Simulation summary

- amorphous SiO₂ with 4.1 OH per 100 Å² of surface, reaction O-H* + Ru(tmm)(CO)3 → O-Ru(CO)3(tmm·H)* (Ru(tmm)(CO)3 = tricarbonyl(trimethylenemethane)ruthenium) at a full inhibitor layer of 2,2,6,6-tetramethyl-3,5-heptanedione (enol) (bound by Hthd + OH* → C11H19O2* + H2O; 1.4 per nm²), less one molecule per cell,, surface cell area 1.45 nm²: r2SCAN+rVV10 (remark: one patch of a glass that a learned potential made; the slab has a lower form) interatomic distance between the reacting hydrogen and carbon atoms at the transition state 1.24 Å, interatomic distance between the reacting ruthenium and oxygen atoms at the transition state 3.12 Å, interatomic distance between the reacting oxygen and hydrogen atoms at the transition state 1.54 Å, interatomic distance between the reacting ruthenium and carbon atoms at the transition state 2.46 Å